{"compound": "amorphous InGaZnO₄ (a-InGaZnO₄)", "system": "Zn atom (bonded to 4 O and 1 H; to 5 O without the defect; 1.93 Å from the defect) at an O vacancy holding one H (charge -1; as H on metal; the missing O was bonded to 2 In and 2 Zn; nearest metals In at 2.0 Å, Zn at 2.0 Å, In at 2.5 Å, Zn at 2.8 Å and Ga at 3.6 Å)", "method": "r2SCAN", "remark": "such values missed their lab check; a learned potential made the glass; it may ionize in a larger cell; metals trap two of the electrons, and in HSE06 such forms are almost never as stable as charge +1; the sign means little, as η is near 1", "⁶⁷Zn NQCC (C_Q) [MHz]": 22.5, "electric-field-gradient (EFG) asymmetry η": 0.91}